Computed values

| compound | space group | system | functional | remark | result |
|---|---|---|---|---|---|
| TaZr2Mo5 | I4/mmm | - | HSE06 | - | min. optical phonon freq. at Γ (imag. as negative) 91.12 cm-1 |
| Sc3Te2Se | No. 164 | under uniaxial strain of -4.5% in the [0001] direction | GGA-PBEsol | - | min. optical phonon freq. at Γ (imag. as negative) 104.4 cm-1 |
| Hf2TaC3 | No. 139 | - | GGA-PBEsol | - | min. optical phonon freq. at Γ (imag. as negative) 139.8 cm-1; 300 K lattice-scattering resistivity in the basal plane 16.15 micro-ohm cm; 300 K lattice-scattering resistivity along c 12.42 micro-ohm cm; electron-phonon coupling strength λ 0.435; mean free path of electrons at 300 K 9.303 nm |
| NiCuPb2 | No. 164 | - | GAM | - | min. optical phonon freq. at Γ (imag. as negative) 71.14 cm-1 |
| Mn3Pt | Pm-3m | +3% biaxial strain in the (110) plane | GGA-PBEsol | doubtful | min. optical phonon freq. at Γ (imag. as negative) 131.8 cm-1 |
| XA-type Fe2CoSi | - | - | HSE06 | doubtful: the run may have ended in a false, metastable or unconverged electronic or spin state | min. optical phonon freq. at Γ (imag. as negative) -374.3 cm-1 |
| V2Nb3N5 | No. 187 | - | GGA-PBEsol | - | min. optical phonon freq. at Γ (imag. as negative) 124.7 cm-1 |
| CuAgHgSnSe2Te2 | No. 5 | ε_biax = +1.6% in the (010) plane | GGA-PBEsol | - | min. optical phonon freq. at Γ (imag. as negative) 23.81 cm-1 |
| Zn2Cd4SeTe5 | No. 156 | - | Stillinger-Weber (force field) | - | min. optical phonon freq. at Γ (imag. as negative) 26.29 cm-1 |
| GaSbNP | P3m1 | - | r²SCAN | - | min. optical phonon freq. at Γ (imag. as negative) 36.30 cm-1 |
| NaAsH2 | No. 8 | - | GGA-PBEsol | - | min. optical phonon freq. at Γ (imag. as negative) 74.67 cm-1 |
| ZrSn2S4Se2 | No. 156 | P = 2 GPa | HSE06+D3(BJ) | - | min. optical phonon freq. at Γ (imag. as negative) 33.29 cm-1 |